Simulation summary

crystal	space group	case	method	remark	energy of substitution [eV]
VCo2Sn	Fm-3m	Al substituting for Sn, 1 in 8	PET-OMat-S (machine-learned potential)	-	-1.42
Pb4S3Se	R-3m	P substituting for S (site 2 of 2), 1 in 12	revPBE	doubtful: it includes the strain energy of another functional's geometry	1.75
ScCdRbN$_2$	No. 25	potassium at the rubidium position, 1 out of 6	MACE-MPA-0 (machine-learned potential)	-	-0.06
ordered Sn0.5Si0.5O2	C222_1	substitutional Bi impurity at the Sn site (Bi_{Sn}), 1-in-4 replacement	GGA-PBEsol	-	2.31
calcium cadmium fluoride (CaCdF4)	P4/mmm	substitutional Y impurity at the Cd site (Y_{Cd}), 1-in-4 replacement	WC	doubtful: it includes the strain energy of another functional's geometry	-5.48
ordered Si0.5Ge0.5	I-4m2	substitutional B impurity at the Si site (B_{Si}) (next to 2 Ge and 2 Si), 1-in-15 replacement	GGA-PBEsol	-	0.82
Ga3AlAs4	Amm2	P substituting for As (next to 4 Ga), 1 in 16	PW91	doubtful: it includes the strain energy of another functional's geometry	-0.08
C11b CuHf2	-	substitutional Pt impurity at the Cu site (Pt_{Cu}), -0.8% (001) epitaxial strain, dopant fraction 1/9	r²SCAN	-	-2.00
calcium manganese silicide (CaMnSi)	P4/nmm	substitutional Ga impurity at the Si site (Ga_{Si}), 1-in-8 replacement	DFT-LDA	doubtful: it includes the strain energy of another functional's geometry	0.74
tin silicide (SnSi11)	P3m1	substitutional Sb impurity at the Si site (Sb_{Si}) (site 7 of 11), 1-in-44 replacement	PW91	doubtful: it includes the strain energy of another functional's geometry	0.91
Cu-Al compound CuAl3	C2/m	substitutional Sn impurity at the Al site (Sn_{Al}) (next to 9 Al and 3 Cu), 1-in-27 replacement	GGA-PBEsol	doubtful	0.78
Ti-Ta-W-Mo compound TiTaW2Mo4	R-3m	substitutional Fe impurity at the Ti site (Fe_{Ti}), 1-in-4 replacement	DFT-LDA	doubtful	1.40
In3NPAs	P3m1	substitutional C impurity at the P site (C_{P}), 1-in-4 replacement	PET-MAD-S 1.6 (machine-learned potential)	-	2.64
HInO2	Pmn2_1	substitutional F impurity at the O site (F_{O}) (4-fold site), 1-in-16 replacement	SevenNet-l3i5 (machine-learned potential)	-	-0.57
Zn3Cd3S4Se2	P3m1	substitutional P impurity at the S site (P_{S}) (site 1 of 4), 1-in-12 replacement	r²SCAN	doubtful: it includes the strain energy of another functional's geometry	2.59
titanium cobalt nickel silicide (TiCo2NiSi5)	Imm2	substitutional Zr impurity at the Ti site (Zr_{Ti}), 1-in-4 replacement	PET-OMAD-S (machine-learned potential)	-	0.56
iron indium sulfide (FeIn2S4)	I4_1/amd	substitutional P impurity at the S site (P_{S}), 1-in-16 replacement	GGA-PBEsol	-	1.56
SiO2	R32	substitutional C impurity at the Si site (C_{Si}), 1-in-9 replacement	GGA-PBE	-	6.15
ordered Sn0.2Si0.8C	P3m1	substitutional Bi impurity at the Sn site (Bi_{Sn}), 1-in-4 replacement	GGA-PBE	doubtful: it includes the strain energy of another functional's geometry	2.95
Pt-Ni-Cu-Al compound PtNiCuAl3	R3m	substitutional Au impurity at the Ni site (Au_{Ni}), 1-in-4 replacement	GGA-PBEsol	-	-0.12
indium gallium aluminum phosphide (InGa2Al3P6)	Cm	substitutional Si impurity at the Ga site (Si_{Ga}) (site 2 of 2), 1-in-6 replacement	PBE+D3(BJ)	doubtful: it includes the strain energy of another functional's geometry	1.20
ordered Hg0.5Zn0.5S0.5Te0.5	R3m	substitutional Li impurity at the Hg site (Li_{Hg}), 1-in-7 replacement	DFT-LDA	doubtful: it includes the strain energy of another functional's geometry	-1.28
Zr2CS MAX phase	P6_3/mmc	substitutional Cl impurity at the C site (Cl_{C}), 1-in-8 replacement	GGA-PBEsol	-	2.16
As2Te3	C2/m	substitutional Pb impurity at the As site (Pb_{As}) (next to 6 Te), 1-in-12 replacement	PET-MAD-S 1.6+D3(BJ) (machine-learned potential)	-	-0.58
NaTl-type ZnLi	Fd-3m	substitutional Cd impurity at the Zn site (Cd_{Zn}), 1-in-16 replacement	PET-MAD-S 1.6 (machine-learned potential)	-	-0.05
yttrium copper arsenide (YCuAs2)	P4/nmm	substitutional Ga impurity at the As site (Ga_{As}) (4-fold site), 1-in-16 replacement	GGA-PBE	-	1.27
Cd7HgSe6Te2	Amm2	As substituting for Se (site 4 of 4), 1 in 12	GGA-PBEsol	-	1.91
manganese antimonide (MnSb)	P6_3/mmc	substitutional Ni impurity at the Mn site (Ni_{Mn}), 1-in-16 replacement	r²SCAN	doubtful: it includes the strain energy of another functional's geometry	0.66
ordered GaAs0.75P0.25	P-43m	substitutional Si impurity at the Ga site (Si_{Ga}), 1-in-16 replacement	GGA-PBE	doubtful	1.38
titanium palladium germanide (TiPdGe)	P-62m	substitutional Sb impurity at the Ge site (Sb_{Ge}) (next to 6 Pd and 3 Ti), 1-in-9 replacement	GGA-PBEsol	-	0.57
ordered Ta0.4Nb0.6N	P-6m2	substitutional Ti impurity at the Ta site (Ti_{Ta}), 1-in-8 replacement	r²SCAN	-	-0.46
fcc Ru	-	substitutional Ni impurity (Ni_{Ru}), 1-in-27 replacement	GGA-PBE	-	0.15